Computed values

We ran PBEsol on CdHgPBr (Pmm2) (+1% uniaxial strain along [010]) and found that its lowest optical-branch frequency at the BZ center (negative for an imaginary mode) is 51.37 1/cm. We ran PET-OMAD-S (machine-learned potential) on a nanosheet of ordered Ge₀.₅Sn₀.₅Se₂ and found that its lowest optical-branch frequency at the BZ center (negative for an imaginary mode) is 62.83 1/cm. We ran PET-MAD-S 1.6 (machine-learned potential) on ordered Ba₀.₂₅Sr₀.₇₅F₂ (Pm3̄m) and found that its lowest optical-branch frequency at the BZ center (negative for an imaginary mode) is 111.7 1/cm. We ran PET-OMat-S (machine-learned potential) on Ru₂ZrN₃ (I4/mmm) and found that its lowest optical-branch frequency at the BZ center (negative for an imaginary mode) is -371.8 1/cm. When MgV4O8 (F-43m) is calculated with MACE-MPA-0 (machine-learned potential), the lowest optical-branch frequency at the BZ center (negative for an imaginary mode) is -355.9 1/cm. When B₃AlAs₂Bi₂ (Cm) is calculated with PET-OMat-S (machine-learned potential), the lowest optical-branch frequency at the BZ center (negative for an imaginary mode) is 49.21 1/cm. We ran MACE-MPA-0+D3(BJ) (machine-learned potential) on LaScAl₂O₆ (R32) and found that its lowest optical-branch frequency at the BZ center (negative for an imaginary mode) is -221.7 1/cm. When InBP2 (R3m) is calculated with PET-MAD-S 1.6 (machine-learned potential), the lowest optical-branch frequency at the BZ center (negative for an imaginary mode) is 102.0 1/cm. When K₂AuAs (Cmcm) (+2% biaxial strain in the (001) plane) is calculated with PBEsol, the lowest optical-branch frequency at the BZ center (negative for an imaginary mode) is 42.78 1/cm. When cubic SrTiO₃ (Pm3̄m) (+0.5% uniaxial strain along [111]) is calculated with PBEsol (remark: doubtful), the lowest optical-branch frequency at the BZ center (negative for an imaginary mode) is -92.93 1/cm. We ran PBE on KAgSnF₆ (F4̄3m) and found that its lowest optical-branch frequency at the BZ center (negative for an imaginary mode) is -70.43 1/cm, its average high-frequency dielectric constant is 2.312, its zero-frequency electronic refractive index (directional average) is 1.521 and its optical anisotropy Δn (ne − no) is 0.000. When a sheet of MoS2 is calculated with GFN1-xTB (tight binding), the lowest optical-branch frequency at the BZ center (negative for an imaginary mode) is 242.0 1/cm. When ordered MgS₀.₈Se₀.₂ (R3m) is calculated with PET-MAD-S 1.6 (machine-learned potential), the lowest optical-branch frequency at the BZ center (negative for an imaginary mode) is 45.18 1/cm. When Pr₂MgSnO₆ (P4/mmm) is calculated with MACE-MPA-0 (machine-learned potential), the lowest optical-branch frequency at the BZ center (negative for an imaginary mode) is -134.1 1/cm. We ran PET-OMAD-S (machine-learned potential) on Au₂AgSn (P6̄m2) and found that its lowest optical-branch frequency at the BZ center (negative for an imaginary mode) is 78.37 1/cm. When In₃Al₂As₃P₂ (R3m) is calculated with PET-OMat-S (machine-learned potential), the lowest optical-branch frequency at the BZ center (negative for an imaginary mode) is 34.26 1/cm. When Zn₂PI (P3m1) is calculated with PBE+D3(BJ), the lowest optical-branch frequency at the BZ center (negative for an imaginary mode) is 46.58 1/cm. We ran GFN1-xTB (tight binding) on SiC (R-3m) (-0.8% uniaxial strain along [11-20]) and found that its lowest optical-branch frequency at the BZ center (negative for an imaginary mode) is 202.4 1/cm. We ran PET-OMat-S (machine-learned potential) on MnPt₅Ni₆ (P4/mmm) and found that its lowest optical-branch frequency at the BZ center (negative for an imaginary mode) is 38.59 1/cm. When LaLuO₂S (P3m1) (+1.5% biaxial strain in the (0001) plane, other dimensions held) is calculated with SevenNet-l3i5 (machine-learned potential), the lowest optical-branch frequency at the BZ center (negative for an imaginary mode) is 40.63 1/cm. We ran PET-MAD-S 1.6 (machine-learned potential) on Ge₃Hf₃N₈ (Imm2) and found that its lowest optical-branch frequency at the BZ center (negative for an imaginary mode) is 75.04 1/cm. We ran PET-OMat-S (machine-learned potential) on ordered K₀.₅Li₀.₅S (P3m1) and found that its lowest optical-branch frequency at the BZ center (negative for an imaginary mode) is -102.8 1/cm. When In₂YAlN₄ (Pm) is calculated with PET-OMat-S (machine-learned potential), the lowest optical-branch frequency at the BZ center (negative for an imaginary mode) is 88.89 1/cm. We ran PBEsol on In2AsP (P-4m2) and found that its lowest optical-branch frequency at the BZ center (negative for an imaginary mode) is 55.83 1/cm. As measured, unstrained LiAlO2 (phase not stated) has a refractive index of 1.6223 (at 589 nm, middle principal value). When α-LiAlO₂ (+0.75% biaxial strain in the (0001) plane) is calculated with PBEsol, the lowest optical-branch frequency at the BZ center (negative for an imaginary mode) is 250.0 1/cm, the average high-frequency dielectric constant is 3.125, the zero-frequency electronic refractive index (directional average) is 1.768 and the optical anisotropy Δn (ne − no) is -0.057. We ran SevenNet-0 (machine-learned potential) on ordered Mg₀.₂₅Zn₀.₇₅Se (Pm3̄m) and found that its lowest optical-branch frequency at the BZ center (negative for an imaginary mode) is 25.78 1/cm. When LiSbZr₂O₆ (P4/mmm) is calculated with PBE, the lowest optical-branch frequency at the BZ center (negative for an imaginary mode) is -246.1 1/cm. We ran PBE on Cd2BiTaO6 (R-3) and found that its lowest optical-branch frequency at the BZ center (negative for an imaginary mode) is -50.15 1/cm. We ran rev-vdW-DF2 on SnGeSTe (R3m) and found that its lowest optical-branch frequency at the BZ center (negative for an imaginary mode) is 62.64 1/cm. When Cu2AuSn (F-43m) is calculated with PBEsol, the lowest optical-branch frequency at the BZ center (negative for an imaginary mode) is 95.30 1/cm. We ran LDA on TiSiC₂ (P3m1) (+2% biaxial strain in the (0001) plane, other dimensions held) and found that its lowest optical-branch frequency at the BZ center (negative for an imaginary mode) is 210.0 1/cm. When In₂AsF (P4/nmm) is calculated with SevenNet-l3i5 (machine-learned potential), the lowest optical-branch frequency at the BZ center (negative for an imaginary mode) is -31.03 1/cm.